Simulation summary

aminated m-HfO2(001) with 3.8 bridging NH2/nm² and 3.8 bridging OH/nm², surface Hf atom (bonded to 5 O and N, and to Cl of the adsorbate; 1.2 Å below the adsorbate-free surface's top heavy atom) beside the adsorbed product of the step N-H* + HfCl4 → N-HfCl3* + HCl, coverage = 0.95/nm2 by r2SCAN ΔSCF on r2SCAN+rVV10 geometries (remark: its lab check passed, but had no case like this; the surface is metastable, as it has a lower form; the product may have lower forms; less sure for a transition metal in a compound) -> Hf 4f7/2 chemical shift referenced to the substrate's own Hf 4f7/2 line -0.21 eV, initial-state component of the Hf 4f7/2 binding energy shift with respect to the substrate line -0.30 eV, final-state contribution to the Hf 4f7/2 core-level shift relative to the substrate peak 0.09 eV
α-cristobalite SiO2(101) slab with single (Q3) silanols at a coverage of 4.9 nm⁻², Hf atom (in C12H29HfO4; bonded to 4 O, and to 2 O of the surface) of reacted Hf(OiPr)4 (turned into C12H29HfO4 (with H from the slab, on O)), coverage = 0.61/nm2 by PBEsol ΔSCF on r2SCAN+rVV10 geometries (remark: not checked against measurements; other products may be lower; less sure for a transition metal in a compound) -> core-level Hf 4f7/2 binding-energy shift (relative to Hf bonded to 4 O in gaseous Hf(OiPr)4) 0.17 eV
NH2/NH-terminated β-Si3N4(0001) with 6.0 NH2 nm⁻² and 6.0 NH nm⁻², Hf atom (in Cl3Hf; bonded to 3 Cl, and to 4 N of the surface) of the adsorbed product of the step N-H* + HfCl4 → N-HfCl3* + HCl, coverage = 0.67/nm2 by HSE06 ΔSCF on r2SCAN+rVV10 geometries (remark: not checked against measurements; the product may have lower forms; less sure, as electrons probably drifted into a level that the hole pulls down; less sure for a transition metal in a compound) -> Hf 4f7/2 binding energy shift relative to Hf bonded to 4 Cl in gas-phase HfCl4 -3.90 eV